With r2SCAN, we obtain for the (11-20) surface plane of trigonal AuInSb<sub>2</sub> (No. 156) (4.3 Å slab) a work function of 4.96 eV.